* Ge4N4OS (Cm): MACE-MPA-0 (machine-learned potential) wavenumber of the lowest-lying optical phonon at the Brillouin zone centre (negative if imaginary) 89.79 cm^-1